First-principles data

HSE06 hybrid DFT run on baddeleyite (zirconium(IV) oxide), Ga at the Zr position paired with an O vacancy defect, charge +2, spin 1/2, on the O site with 3 Zr at a mean 2.09 Å, about C1 symmetry, nucleus: Zr with 7 O at 2.04 to 2.30 Å, 4.47 Å from the atom with the most spin finished: quadrupole coupling eQVzz/h of ⁹¹Zr = -25.1 MHz, field-gradient asymmetry η = 0.38, net spin on the atom (in its Voronoi cell) = 0.001 electrons
PBEsol on HSE06 geometries run on ordered Hf₀.₅Zr₀.₅O₂ (Pc, monoclinic), C at the O position paired with La at the Hf position, polar orthorhombic phase, Hf and Zr in alternate (001) planes, charge 0, spin 1/2, on the O site with 2 Hf and 2 Zr at a mean 2.19 Å, about C1 symmetry, nucleus: Zr with 6 O at 2.05 to 2.18 Å and 1 C at 2.59 Å, 2.59 Å from the atom with the most spin (remark: this charge is never the stable one) finished: quadrupole coupling eQVzz/h of ⁹¹Zr = -24.9 MHz, net spin on the atom (in its Voronoi cell) = 0.077 electrons